DFT-r2SCAN run on Al substituting for Ru at the coincidence interface of RuAl(110) with Si-terminated 3C-SiC(111), one antisite atom per 1.64 nm², matched at 13:20 surface cells, rotated by 16.1°, SiC strained by 0.8% and -1.3% (remark: this method missed its lab check; an idealized interface, with no sites tried inside the SiC; the host has moments that may be an artifact; includes a transfer of charge that parted faces wouldn't have) finished: antisite-induced change in W_sep per atom, Rice–Wang thermodynamic model, antisite on the SiC fracture surface (negative if embrittling) = -0.09 eV, work-of-separation change per unit area with the antisite atom on the SiC fracture surface = -0.01 J m⁻²